Computed values

| crystal | symmetry | case | method | ionization potential (IP) [eV] |
|---|---|---|---|---|
| AsO$_{8}$VY$_{2}$ | I$\bar{4}$m2 | (100)-oriented surface, film thickness 7.1 Å | hybrid DFT (HSE06) | 8.5 |